DFT results

With DFT-PBEsol, we obtain for the (100) surface of SiSn (Ama2) (6.3 Å film, hydrogen-capped) (remark: doubtful: the reference from which the result counts may be unsound) an E$_{surf}$ with the bulk solid and H$_{2}$ molecules as reference states of 0.181 J m⁻². Calculations on the (0001) surface of corundum-type In$_{2}$O$_{3}$ (4.8 Å thin film) with DFT-PBEsol yield a surface energy per unit area of 1.3 J m⁻². Calculations on a (110) slab of Ni (thickness: approx. 9 Å) with DFT-PBE yield a lattice parameter along the a axis of 2.487 Å, a unit cell dimension b of 3.516 Å, a ⟨d$_{NN}$⟩ of 2.420 Å and a vertical height h between the lowest and highest atoms of 7.276 Å. With DFT-PBE, we obtain for P at a substitutional site (P$_{C}$) in a sheet of C (1/32 substitution) a total spin magnetic moment of the cell of 1 μB.